Calculated properties

We ran optB88-vdW//rev-vdW-DF2 on MoCl₅* dissociation to MoCl₄* + Cl* on NH/Mo(110) with 5.3 NH species/nm² (cell cross-section 1.12 nm^2) (remark: the same calculation in rev-vdW-DF2 missed its lab check on clean surfaces' barriers; the layer rearranges into a higher form than its reference, and a lower one may exist; an adsorbed state may be short-lived; it may split as it lands; further bonds break past the saddle) and found that its activation energy (Ea) relative to the adsorbed reactant state is 0.11 eV. When the elementary step cyclo[C(CHCH₂)CHCHCHCHCH]* → cyclo[C(CHCH)CHCHCHCHCH]* + H* on the Ru(101̄5) surface is calculated with RPBE//rev-vdW-DF2, the activation energy (Ea) relative to the adsorbed reactant state is 0.88 eV and the ETS − E(gas-phase reactant) is -0.97 eV.